First-principles data

Q: What does r2SCAN shifted to the HSE06 gap give for Ba2 O4 Pt1 Rb1 [I4/mmm, tetragonal]?
A: The real part of the refractive index at 589 nm with the electric field perpendicular to c is 2.45 and the refractive index n in the crystallographic c direction at λ = 589 nm is 2.10.

Q: What does DFT (r2SCAN) give for As1 Cr1 Se1 [P213, cubic]?
A: The magnetisation μ0M is 0.61 T.

Q: What does DFT (r2SCAN) give for Sr2ZnIn3 [Cm]?
A: The bulk modulus B0 is 41 GPa.

Task: estimate the DFT (r2SCAN) result for Ga4 La3 Sc4 [Immm, orthorhombic].
Answer: total magnetic moment per atom 0.2 Bohr magnetons per atom

Q: What does r2SCAN+rVV10 give for Bi2 Sc1 Te6 Tl3 [C2/m, monoclinic]?
A: The volume is 34 Å^3/atom.

Task: estimate the DFT (r2SCAN) result for In1 Ir5 Sc6 [Immm, orthorhombic].
Answer: average Sc Bader charge 1.61 e, average Ir Bader charge -1.84 e and average In Bader charge -0.49 e

Q: What does DFT (r2SCAN) give for SrIn [I4/mmm]?
A: The average Sr Bader charge is 1.27 e and the average In Bader charge is -1.27 e.

Q: What does DFT (r2SCAN) give for Mg3 Pt1 Sr1 [P21/m, monoclinic]?
A: The bulk modulus B0 is 38 GPa.

Q: What does DFT (r2SCAN) give for La3 N3 Ni2 P2 [I4/mmm, tetragonal]?
A: The mean Bader atomic volume of lanthanum is 19.7 Å^3, the mean Bader atomic volume of nickel is 11.6 Å^3, the mean Bader atomic volume of phosphorus is 13.0 Å^3 and the mean Bader atomic volume of nitrogen is 15.5 Å^3.

Task: estimate the DFT (r2SCAN) result for Cu1 Ga4 Mn2 [I4/mmm, tetragonal].
Answer: modulus of rigidity 28.5 GPa, tensile modulus 77.5 GPa, Poisson's ratio ν 0.36, crystal density 7.15 g/cc, hydrostatic bulk modulus 92.7 GPa and universal anisotropic index 20

Task: estimate the DFT (r2SCAN) result for Cr1 H2 [I4/mmm, tetragonal].
Answer: 3d-projected local density of states at the Fermi level per eV per chromium atom 0.48 and 1s-projected local density of states at the Fermi level per eV per hydrogen atom 0.023

Task: estimate the DFT (r2SCAN) result for Ba2 Li1 O6 Pu1 [Fm-3m, cubic].
Answer: minimum plutonium–oxygen bond distance d_min 2.00 Å, minimum lithium–oxygen bond distance d_min 2.17 Å and minimum barium–oxygen bond distance d_min 2.95 Å